indium gallium oxide (amorphous, 3 In per 1 Ga), O atom (of a hydroxyl; neighbours In at 2.18 Å (which has 6 O), In at 2.20 Å (5 O), In at 2.33 Å (6 O); H at 0.971 Å; 0.97 Å from the defect) at interstitial H (charge +1; as a hydroxyl; nearest metals In at 2.7 Å, In at 2.7 Å, In at 2.8 Å, Ga at 3.1 Å and In at 3.5 Å), spectral broadening 1 eV, measured ZnO peak used as the energy calibration standard by r2SCAN with half a core hole (remark: such values missed their lab check; a learned potential made the glass) → onset of the O K-edge absorption (where the cross-section reaches 0.25 Mb) 533.54 eV, centroid of the O K-edge absorption (over 528 to 548 eV) 539.97 eV, peak energy of the O K-edge absorption (1st of 4 peaks) 536.8 eV, peak energy of the O K-edge absorption (2nd of 4 peaks) 538.7 eV, peak energy of the O K-edge absorption (3rd of 4 peaks) 542.1 eV, peak energy of the O K-edge absorption (4th of 4 peaks) 547.4 eV
pristine anatase TiO2(101), N atom (bonded to 3 Si) of intact adsorbed trisilylamine, at a coverage of 0.86/nm² by HSE06 ΔSCF on r2SCAN+rVV10 geometries (remark: its lab check passed, but had no case like this; at best metastable, as a reacted form is lower) → core-level N 1s binding energy (from the vacuum level of the adsorbate-free surface, calibrated to one measured line) 403.62 eV
4H-SiC(0001), with one H on each top Si atom, recoil ejection of H from the surface, kick along the outward normal to the H atom, which has 1 H-Si bond to the surface and is outermost, 0.98 nm² cell at 0 K by r2SCAN molecular dynamics (remark: not checked against measurements) → outward kinetic energy left to the H once it has escaped (estimated after a recoil of 4.075 eV) 0.10 eV, outward kinetic energy left to the H once it has escaped (estimated after a recoil of 5.812 eV) 1.85 eV
InGaZnO4 with an amorphous structure, Zn atom (with a share of the trapped electrons; neighbours O at 1.92, 1.99 and 2.04 Å; nearest metal Zn at 2.47 Å; 1.81 Å from the defect) at an O vacancy with one H 2.7 Å away (charge -1; as H on metal; the missing O was bonded to 1 In and 2 Zn; the metals nearest to the vacant site are Zn at 1.2 Å, Zn at 1.8 Å, In at 2.3 Å, Ga at 2.9 Å and Ga at 2.9 Å) by r2SCAN (remark: such values missed their lab check; a learned potential made the glass; metals trap two of the electrons, and in HSE06 such forms are almost never as stable as charge +1) → quadrupole coupling C_Q of ⁶⁷Zn -14.1 MHz, field-gradient asymmetry η 0.46
initially clean Pd(111) after adsorption of 7.6 Cl atoms per nm², 0.79 nm^2 surface supercell by r2SCAN+rVV10 (remark: from a provisional projection; its electronic state is in doubt; r2SCAN+rVV10's magnetism here may be an artefact) → mean Cl-Pd ICOHP (added Cl bonded to 3 Pd, in an fcc hollow) -1.43 eV, mean Cl-Pd bond order ICOBI (added Cl bonded to 3 Pd, in an fcc hollow) 0.22
diffusion of the interstitial O along the coincidence interface of tetragonal WSi2(110) with Si-terminated 3C-SiC(111), domain-matched at 4:9 surface unit cells, 0.2° twist, SiC carrying strains of -1.7% and -2.5% by PBEsol (remark: the same calculation in r2SCAN missed its lab check; an idealized interface) → segregation energy from the same defect in bulk WSi2 (negative if bound) -4.14 eV
germanium, Hg_Ge center, at the measured lattice, charge -1, spin 1/2, about Cs symmetry, nucleus: Ge with 4 Ge at 2.44 to 2.46 Å, 6.23 Å from the atom with the most spin, mean of 2 alike by DD-PBE0 on HSE06 geometries (remark: probably depends on the cell's size; sensitive to the k-mesh; the isotropic part lacks core polarization) → isotropic ⁷³Ge hyperfine coupling a -4.05 MHz, axial ⁷³Ge hyperfine coupling b (A∥ = a + 2b) -1.74 MHz
2H-molybdenum diselenide (P6_3/mmc), Mn_i center by r2SCAN+rVV10 → Bader charge of the Mn atom (defect charge +2) 1.21 e, Bader charge of the Mn atom (defect charge +1) 1.11 e, Bader charge of the Mn atom (defect charge -1) 0.77 e
solid-phase MnSn(CO)5Cl3, crystalline molecular solid, P21/c symmetry, primitive-cell Z = 8 by r2SCAN-D4//rev-vdW-DF2 (remark: the same calculation in rev-vdW-DF2 missed its lab check on differences between like compounds; melting and decomposition are ignored; this method overstates metal-organics' vapor pressures, on average over tenfold; a very soft mode may overstate the entropy and pressure) → log10 of the vapor pressure in Pa (25 °C) 0.0, log10 of the vapor pressure in Pa (75 °C) 2.4, log10 of the vapor pressure in Pa (125 °C) 4.1, sublimation temperature at a vapor pressure of 1 Torr 342 K
pristine Ir(111), band of the Ir-O stretch of O bonded to Ir and Mo (2 modes per cell) at the reacting site after the step MoO2Cl2 → MoO2Cl* + Cl*, supercell cross-section 1.0 nm² by rev-vdW-DF2 (remark: such values missed their lab check in r2SCAN+rVV10; the product may have lower forms) → harmonic wavenumber (intensity-weighted mean) 345 cm-1
Co diffusion along the Σ7 (0001) twist grain boundary in hcp Ru by PBEsol (remark: the same calculation in r2SCAN missed its lab check) → migration barrier of the pair of substitutional Co and a vacancy on Ru sites (along [3-1-20]) 1.73 eV, migration barrier of the pair of substitutional Co and a vacancy on Ru sites (along [-15-40]) 1.73 eV
hydrogenated amorphous silicon, with 10% H (modelled as H12Si108), reaction Si-Si + CH3OH → Si-OCH3 + H-Si of one molecule with one Si-Si bond, at one 2.45 Å bond picked for a low transition state, with the attacked Si bonded to 1 H and 3 Si, and the leaving Si to 4 Si at angles of 109°, 119° and 122° to the bond by r2SCAN+rVV10 (remark: barely checked against measurements; a learned potential made the glass; some cells of the glass have a lower form; probably about 0.2 eV too low, to judge by coupled cluster on molecules) → transition-state energy (relative to the free gas and the empty glass) 0.64 eV
O3 adsorbed on GaN(0001) with 3/4 of the surface Ga atoms capped by H, coverage 0.95 per nm², reacted: split into O2H (with H from the surface, on Ga) and OH (with H from the surface, on Ga), 1 O-O bond opened by HSE06-D3//r2SCAN+rVV10 (remark: not checked against measurements; the slab has an unscreened polarization field; other products may be lower) → reactive adsorption energy from the gas (negative if exothermic) -7.35 eV
phosphosilicate glass (P/Si molar ratio 0.125, simulated as Si32P4O74), reaction P-O + HBr → P-Br + H-O of one molecule with one P-O bond, selected P–O bond, r = 1.58 Å, low TS and product energy, P (attacked) bound to 4 O, O (leaving) bound to 1 P and 1 Si at 143° to the bond by r2SCAN+rVV10 (remark: this method missed its lab check on reaction energies; the glass is a bond-switching model) → reaction energy (from the free gas and the empty glass, negative if favourable) -0.13 eV
Si0.5Ge0.5(100)-(2×1), with one H on each dimer atom, etch step (*Ge)2(*SiH)Ge• + XeF2(g) → (*Ge)2(*SiH)GeF + XeF(g) (the dangling bond taking F from XeF2), 1.22 nm² cell by rev-vdW-DF2//r2SCAN+rVV10 (remark: not checked against measurements; one random arrangement of the alloy; other bonds change too) → reaction energy (from the separated reactants to the adsorbed products, before desorption) -5.00 eV
ferroelectric orthorhombic hafnium oxide, O_i center, spin magnetic moments of 0 and 1 μB in charge states +2 and +1, respectively, metastable in charge state +2 by r2SCAN (remark: one charge is never the lowest (negative U); one vibration describes it poorly; one charge would lose its carrier to a band; from an extrapolated curve; such values missed their lab check) → Huang Rhys factor (charge +2, from the geometry of charge +1) 22
Cu deposited on Cu(111) by thermal ALD, precursor Cu(hfac)(cod), co-reactant CH3CH2OH, doses: 10 Pa for 2 s then 100 Pa for 10 s, with 5 s purges, cod: 1,5-cyclooctadiene, hfac: hexafluoroacetylacetonate by a mean-field microkinetic model on optB88-vdW//rev-vdW-DF2 (worse than guessing on published processes) (remark: this model missed its lab check; the precursor already loosens a ligand as it lands; the model has no sink for the precursor's carbon, so any that stays limits growth; no sign that the precursor is stable) → highest temperature of the ALD window (scanned from 50 to 400 °C) 100 °C
RuSi (Pm-3m), under a constant hydrostatic tension of 2 GPa, in tension along [111], other stresses relaxed, stress and strain counted from the hydrostatic state by r2SCAN (remark: past the first instability in r2SCAN) → transverse strain (along [1-10], at 22.5% tensile strain) -5.6 %, transverse strain (along [1-10], at 25% tensile strain) -6.2 %, transverse strain (along [1-10], at 27.5% tensile strain) -6.7 %, transverse strain (along [1-10], at 30% tensile strain) -7.2 %, transverse strain (along [1-10], at 32.5% tensile strain) -7.7 %
gaseous NMe2, name: dimethylaminyl radical by ωB97M-V//ωB97X-D3(BJ) (remark: spin-contaminated) → change in the cation's energy on relaxing from the neutral's geometry (the cation is rearranged) -3.82 eV
α-AlF3(01-12) plus one AlF3 unit, reaction Al* + F* + NH3(g) → Al(NH2)* + HF(g) at the added Al atom (originally bonded to 5 F), 1.92 nm^2 surface supercell by RPBE//r2SCAN+rVV10 (remark: not checked against measurements) → reaction energy of the ligand's uptake 0.41 eV
amorphous In-Ga-Zn-O (In:Ga:Zn = 3:2:1), Ga atom (bonded to 4 O; to 5 O without the defect; 2.30 Å from the defect) at an O vacancy (charge +2; the missing O was bonded to 1 In and 2 Ga; nearest metals In at 2.3 Å, Ga at 2.3 Å, Ga at 2.4 Å, In at 2.9 Å and In at 3.4 Å) by HSE06 on r2SCAN geometries (remark: such values missed their lab check; a learned potential made the glass; includes a lasting rearrangement of the glass) → quadrupole coupling C_Q of ⁷¹Ga 30.6 MHz
gallium arsenide, W_i center, total magnetic moment 3 μB for q = +3 and 2 μB for q = +2 by DD-r2SCAN → transition level above valence band (+3/+2) 0.02 eV, transition level below conduction band (+3/+2) 1.32 eV
the reaction SiBrCl* → SiCl* + Br* on Si-terminated Mo5Si3(110) by RPBE//rev-vdW-DF2 (remark: not checked against measurements) → reaction energy (each species adsorbed separately) -0.36 eV
gallium phosphide, O_P-Mg_Ga, charge -2, Cs symmetry, local vibrational mode: the 2nd highest of 4, shared by the defect's O and Mg by r2SCAN → harmonic wavenumber 504 cm-1, harmonic wavenumber (64-site cell, one k-point) 503 cm-1, harmonic wavenumber (¹⁸O in place of ¹⁶O at the defect's O) 484 cm-1, harmonic wavenumber (²⁶Mg in place of ²⁴Mg at the defect's Mg) 500 cm-1